DFT results

Formula  Symmetry  System  Functional  Remark  Result
MnFePtPd  Cmmm  -  GGA-PBEsol  -  spin polarisation near the Fermi level -45.10 %; largest spin moment on one atom 3.490 μB
NbTaN2  P-3m1  -  GGA-PBE  -  density of states within about 0.2 eV of the Fermi level 0.262 states/eV per atom; mean Fermi velocity 4.641 10⁵ m/s
HgCdS2  P3m1  -  rev-vdW-DF2  -  volume 26.3 Å³/atom
ZnIn2S4  Aem2  -  PET-OMat-S (machine-learned potential)  -  transverse speed of sound in a polycrystal 2.155 km/s; elastic Debye temperature 244.0 K
Sc2Sn2O7  Fd-3m  -  GGA-PBEsol  -  calculated smallest direct gap 2.894 eV
La2PbHfO6  R-3  at p = 3 GPa  r²SCAN+SOC  -  hole mass (harmonic mean over directions) 0.874 m_e
LuNi2 Laves phase  -  -0.8% axial strain in the [001] direction  PET-OMAD-S (machine-learned potential)  -  energy relative to the unstrained cell 0.343 meV/atom; uniaxial stress, positive in tension -0.968 GPa
PbMgSeTe  P3m1  -  MACE-MPA-0 (machine-learned potential)  -  volume 36.5 Å³/atom
Cs3K3MnO4  P63mc  -  PBE+U  -  energy of formation -1.40 eV/atom
AgAu2  Immm  (001) in-plane biaxial strain of -1.5%  revPBE  -  density of states within about 0.2 eV of the Fermi level 0.262 states/eV per atom; mean Fermi velocity 12.30 10⁵ m/s
TiHfCN  P4/mmm  -  GGA-PBE  -  lattice constant a 3.137 Å; lattice constant c 4.493 Å; density 9.476 g/cm³; mean distance to the nearest neighbour 2.219 Å
rock-salt BaS  Fm-3m  ε = +2% along [110], all other strain components zero  PW91  -  lowest optical phonon at the zone centre (negative if imaginary) 126.7 cm⁻¹
MgY2Se4  P-6m2  -  LDA  -  energy of formation -1.45 eV/atom
CaF2-type CoSi2  -  (110) in-plane biaxial strain of +0.8%  GGA-PBE  -  calculated band gap 0.00 eV
Zr5Sn3  P63/mcm  -  GGA-PBEsol  -  volume 22.1 Å³/atom
ZnSnF6  Pm  +2% biaxial strain in the (100) plane  PBE+D3(BJ)  -  energy relative to the unstrained cell 2.777 meV/atom; mean in-plane stress, positive in tension 1.589 GPa
PbCdSeTe  R3m  biaxially strained by +2.4% in the (10-10) plane, cell otherwise fixed  GGA-PBE  -  calculated smallest direct gap 0.850 eV
1T-PtSe2  P-3m1  +1.5% biaxial strain in the (0001) plane, other dimensions held  GGA-PBE  -  density of states within about 0.2 eV of the Fermi level 0.236 states/eV per atom; mean Fermi velocity 4.626 10⁵ m/s
LaCuHf2O6  P4/mmm  -  CHGNet 0.3.0 (machine-learned potential)  -  bulk modulus 175 GPa
PbNbO3  Pm-3m  -  MACE-MPA-0 (machine-learned potential)  -  energy of formation -2.07 eV/atom
Si8C7Ge  Pm  +2.4% axial strain in the [001] direction  PET-OMAD-S (machine-learned potential)  -  energy relative to the unstrained cell 7.739 meV/atom; uniaxial stress, positive in tension 8.812 GPa
FePd  Pm-3m  -  GGA-PBE  not the ground state  volume 14.2 Å³/atom
Si2GeSn  P3m1  +0.5% uniaxial strain along [0001]  LDA  -  volume 23.6 Å³/atom
ZrSi4C5  I-4  -  GLLB-SC  -  calculated smallest direct gap 3.302 eV
MnSe2  Pnma  fixed MnS2 cell  LDA  -  calculated band gap 0.00 eV
Nowotny–Juza LiZnAs  -  -  GGA-PBEsol  -  Poisson's ratio (Hill average) 0.219; longitudinal speed of sound in a polycrystal 5.040 km/s; transverse speed of sound in a polycrystal 3.025 km/s; elastic Debye temperature 387.6 K
Ga4PAs3  Pc  (010) in-plane biaxial strain of +3%  GGA-PBEsol  -  volume 23.0 Å³/atom
HfVS4  -  nanosheet  GGA-PBEsol  -  density of states within about 0.2 eV of the Fermi level 0.469 states/eV per atom; spin polarisation near the Fermi level 77.63 %; largest spin moment on one atom 0.885 μB
AuCu2I3  P3m1  -2.4% axial strain in the [11-20] direction  PBE+D3(BJ)  doubtful: the differences between the cells may be largely numerical noise or rounding  mean electron mass 0.11 m_e
Bi2O2Se  I4/mmm  (110) in-plane biaxial strain of -0.8%  GGA-PBEsol  -  energy relative to the unstrained cell 1.448 meV/atom; mean in-plane stress, positive in tension -1.434 GPa
ZrTa2N3  C2/m  -0.75% axial strain in the [001] direction  GGA-PBE  -  lattice constant a 13.79 Å; lattice constant b 3.181 Å; lattice constant c 6.268 Å; density 12.28 g/cm³; mean distance to the nearest neighbour 2.201 Å; shortest distance from Ta to its first shell of neighbours 2.164 Å
ReMoS2Se2  P-6m2  -  r²SCAN  -  net moment 0.12 μB/atom